Computed values

crystal; space group; case; method; result
ordered Hg0.5Zn0.5Se; R3m; Al substitutional on Hg, -1% biaxial strain in the (0001) plane (cubic {111}), 1 in 7 substituted; SevenNet-l3i5 (machine-learned potential); substitution energy -1.90 eV
HfNb3Al2C2; P3m1; neutral Nb-on-Hf antisite, 32-atom cell; r2SCAN meta-GGA; "mean outward shift of the defect site's first shell of neighbours -0.016 Å; largest shift of a host atom 0.059 Å"